crystal & symmetry & case & method & lowest q = 0 optical phonon frequency ν_opt (minus sign if imaginary) [cm^-1] \\
\hline
HfMoO8Ti2 & Imm2 & - & MACE-MPA-0 (machine-learned potential) & -84.41 \\
Al2Ga3InN6 & P-4m2 & - & MACE-MPA-0 (machine-learned potential) & 92.62 \\
TaPbSe2 & P-6m2 & - & r2SCAN meta-GGA & 21.89 \\
CoNi2RuSi8 & Cmmm & - & PET-OMat-S (machine-learned potential) & 85.41 \\
GeI4Mg & - & isolated sheet & DFT (PBEsol) & 49.70 \\
CHf2Mo2N3 & R-3m & - & PET-MAD-S 1.6 (machine-learned potential) & 87.17 \\
rutile O2Ti & P4_2/mnm & -0.75% biaxial strain in the (001) plane & DFT (PBEsol) & 79.28 \\
Ca2O6ReTi & Fm-3m & - & MACE-MPA-0 (machine-learned potential) & -191.7 \\
ZrAgZnC2 & I-4m2 & -2.4% biaxial strain in the (001) plane & PET-OMAD-S (machine-learned potential) & 64.52 \\
MoS4W & - & isolated sheet, +3% uniaxial strain in its plane, at right angles to a shortest lattice vector & PET-OMat-S (machine-learned potential) & 137.8 \\
hexagonal close-packed Ni & - & +1.5% biaxial strain in the (0001) plane & EAM (force field) & 149.4 \\
C4Ge2Si5Zr & Pmm2 & - & PET-OMat-S (machine-learned potential) & 36.11 \\